Simulation summary

Compound, Space group, Method, Result, experimental value
ice XI (H2O), -, r2SCAN, formation energy -1.04 eV/atom, "H2O (ice, P63/mmc): formation enthalpy = -292.72 kJ/mol (298 K)"
Na2MgH4, Fd-3m, r2SCAN, density 1.33 g/cm³; energy above competing phases 52 meV/atom, -
RbNaP2O6, P1, mBJ, calculated excess of the least direct gap over the band gap in mBJ 0.02 eV, -
UO2Br2, Cmmm, "an independent-particle absorption spectrum (r2SCAN+D4, shifted to HSE06's gap)", electronic permittivity by independent particles 3.63; long-wave birefringence by independent particles 0.172; long-wave refractive index by independent particles 1.91; Abbe number 15.0; calculated height of the onset of absorption above the band gap 0.25 eV, -
K2PdBrF3, Amm2, HSE06, calculated least direct gap 2.58 eV, -
Y2Tl3O2, P4/nmm, "r2SCAN+rVV10, from the Fermi surface", mean plasma frequency 5.23 eV, -
ZnZrN2, R-3m, r2SCAN+D4, calculated least direct gap 1.76 eV, -
BaMg2Hg2, I4/mmm, PBEsol, formation energy -0.42 eV/atom, -